With DFT (PBEsol), we obtain for Cd$_2$SiGeO$_6$ [R$\bar{3}$, No. 148] (ordered R$\bar{3}$ structure with 100% unlike-atom pairs) an E$_f$ of -1.83 eV per atom.

With RPA@r²SCAN, we obtain for Sc2CuGaO5 [P3m1] an E$_f$ of -2.50 eV per atom.

Calculations on Ca$_2$OS [Pmmn, No. 59] with r2SCAN meta-GGA yield an E$_f$ of -2.77 eV per atom.

With DFT-LDA, we obtain for WTiSi$_2$C$_4$ [P3m1, No. 156] (ordered P3m1 structure with 10% unlike-atom pairs) (remark: doubtful: it includes the strain energy of another functional's geometry) an E$_f$ of 0.05 eV per atom.

With DFT (PBEsol), we obtain for Sn2ZnSb2 [P3m1] an E$_f$ of 0.08 eV per atom.

With r²SCAN-L, we obtain for RhNiAl2 [Pmma] (remark: doubtful: it includes the strain energy of another functional's geometry) an E$_f$ of -0.84 eV per atom.

Calculations on Nb$_8$CuNi$_3$ [C2/m, No. 12] with MS-PBEl (remark: doubtful: it includes the strain energy of another functional's geometry) yield an E$_f$ of -0.07 eV per atom.

Calculations on InTlBr$_6$ [R$\bar{3}$, No. 148] with HSE06 hybrid DFT (remark: doubtful: it includes the strain energy of another functional's geometry) yield an E$_f$ of -0.71 eV per atom.

With MACE-MPA-0 (machine-learned potential), we obtain for CsTlHg$_2$Sb$_2$ [P$\bar{3}$m1, No. 164] an E$_f$ of -0.19 eV per atom.

With SOGGA, we obtain for Ta$_2$MoIr$_8$Ni [P3m1, No. 156] (remark: doubtful: it includes the strain energy of another functional's geometry) an E$_f$ of -0.06 eV per atom.

Calculations on Rh$_2$Au [P$\bar{3}$m1, No. 164] with DFT (PBEsol) yield an E$_f$ of 0.13 eV per atom.

Calculations on α-Bi$_2$SeO$_5$ [Aem2, No. 39] with r²SCAN+rVV10 (remark: doubtful: it includes the strain energy of another functional's geometry) yield an E$_f$ of -1.26 eV per atom. Experimentally, it has a formation enthalpy of -884.5 kJ/mol (polycrystal, 298.15 K, decomposition equilibrium).

Calculations on Cs$_2$FeF$_5$ [P4/mmm, No. 123] with r²SCAN+rVV10 yield an E$_f$ of -2.93 eV per atom.

With DFT-LDA, we obtain for MgZnPbTiO$_6$ [R3, No. 146] (remark: doubtful: it includes the strain energy of another functional's geometry) an E$_f$ of -2.30 eV per atom.

With WC, we obtain for CuAgTlAlS$_4$ [I$\bar{4}$, No. 82] (remark: doubtful: it includes the strain energy of another functional's geometry) an E$_f$ of -0.54 eV per atom.

With TM, we obtain for SrMgPd$_2$Hg [I$\bar{4}$m2, No. 119] an E$_f$ of -0.43 eV per atom.

Calculations on Ta$_2$NbMo$_5$ [I4/mmm, No. 139] with r²SCAN+SOC yield an E$_f$ of -0.16 eV per atom.

With DFT (PBEsol), we obtain for Pt2Cu4Al [C2/m] an E$_f$ of -0.30 eV per atom.

Calculations on SrNiH$_6$ [R$\bar{3}$m, No. 166] with r2SCAN meta-GGA yield an E$_f$ of -0.32 eV per atom.

With DFT (PBEsol), we obtain for antiperovskite Y$_3$TlC [Pm$\bar{3}$m, No. 221] an E$_f$ of -0.58 eV per atom.

With DFT (PBEsol), we obtain for Cs$_2$Cu$_2$HfTe$_4$ [C222, No. 21] an E$_f$ of -0.66 eV per atom.

Calculations on RbK2Yb3S6 [C2/m] with SevenNet-l3i5 (machine-learned potential) yield an E$_f$ of -1.32 eV per atom.

Calculations on AuSnSb [P$\bar{4}$3m, No. 215] with HSE06 hybrid DFT (remark: doubtful: it includes the strain energy of another functional's geometry) yield an E$_f$ of 0.02 eV per atom.

Calculations on FeSc$_2$Si$_2$ [Immm, No. 71] with TM (remark: doubtful: it includes the strain energy of another functional's geometry) yield an E$_f$ of -0.79 eV per atom.

With DFT (PBEsol), we obtain for Sr$_2$CuO$_2$ClI [I4mm, No. 107] an E$_f$ of -2.02 eV per atom.

With LAK, we obtain for RuCo$_4$Al$_5$ [Cmmm, No. 65] (remark: doubtful: it includes the strain energy of another functional's geometry) an E$_f$ of -0.50 eV per atom.

With BEEF-vdW, we obtain for Y4SnPTe2 [Imma] an E$_f$ of -1.20 eV per atom.

Calculations on Sn3Ge3SeS3Te2 [P1] (P1 order with 50% unlike pairs) with DFT-LDA (remark: doubtful: it includes the strain energy of another functional's geometry) yield an E$_f$ of -0.32 eV per atom.

With DFT (PBEsol), we obtain for MgTiRh$_4$Zn$_2$ [P4/mmm, No. 123] an E$_f$ of -0.61 eV per atom.

Calculations on ordered Zr$_{0.8}$Ti$_{0.2}$Mg [P4/mmm, No. 123] with DFT-LDA (remark: doubtful: it includes the strain energy of another functional's geometry) yield an E$_f$ of 0.16 eV per atom.

Calculations on TaNbW$_2$Se$_6$Te$_2$ [P3m1, No. 156] with PET-OMAD-S (machine-learned potential) (remark: doubtful: it includes the strain energy of another functional's geometry) yield an E$_f$ of -0.43 eV per atom.

With SevenNet-l3i5 (machine-learned potential), we obtain for Ca$_2$ZrBiO$_6$ [P2$_1$/c, No. 14] an E$_f$ of -2.52 eV per atom.